DFT results

Si(100)-(2×1), with one H on each dimer atom, etch step Cl2(g) → Cl (on a further Si) + Cl (on the site's own Si and its neighbour Si), with the surface's Si-Si parted (the first reaction of Cl2 near the Si-H end group's bond of (*Si)2(*SiH)SiH), 1.18 nm² cell | HSE06-D3(BJ)//r²SCAN+rVV10 (remark: not checked against measurements) | ΔE$_{ads}$ before reaction (negative if bound) -0.29 eV | energy change from the separated reactants to the product -1.57 eV
low-cristobalite SiO$_2$(101) carrying 4.9 single (Q³) SiOH groups per 100 Å², reaction O-SiH(NMe2)2* + NH2 → O-SiH(NMe2)(NMeCH2)* + NH3 (hydrogen abstraction by a radical; following O-H* + SiH(NMe2)3 → O-SiH(NMe2)2* + HNMe2; the grafted Si is bonded to one O of the surface), 1.63 nm² cell | RPBE//r²SCAN+rVV10 (remark: not checked against measurements; no other adsorption site was searched) | ΔE$_{ads}$ of the pre-reaction complex (negative when bound) -0.04 eV